With HSE06, we obtain for the point defect P_Ge in Ge (remark: further charges may be stable) a (+/0) level relative to the valence band maximum of 0.77 eV and a (+/0) level's depth below the conduction band minimum of 0.00 eV. Experimentally, Ge (diamond, Fd-3m) has a defect level below the conduction band of 0.012 eV (for P, donor).
Calculations on the point defect H_i in rhombohedral RhF3 in R-3c, No. 167 with r2SCAN with HSE06 band edges yield a (+/0) level relative to the valence band maximum of 2.06 eV and a (+/0) level's depth below the conduction band minimum of 1.08 eV.
Calculations on Ti on In's site next to a vacancy of O in bixbyite In2O3 in Ia-3 with PBE0 yield a (3+/+) level relative to the valence band maximum of 2.89 eV.
Calculations on the point defect Fe_i in rhombohedral TiZrPb2O6 in R3m, No. 160 with HSE06 (remark: further charges may be stable) yield a (+/0) level relative to the valence band maximum of 3.19 eV and a (+/0) level's depth below the conduction band minimum of 0.71 eV.